Simulation summary

compound & system & theory & remark & lowest-energy charge state throughout the 4H-SiC gap [e] \\
\hline
normal near-interface C-C bond in model 4 of the polar-face SiO$_2$/4H-SiC stack & 1.1 Å into the 4H-SiC from interface 1, the Si face, (0001), of 4H-SiC against SiO2, at a site bonded to 1 C + 3 Si & r2SCAN & one site in one model; shallow levels aren't counted & 0.00 \\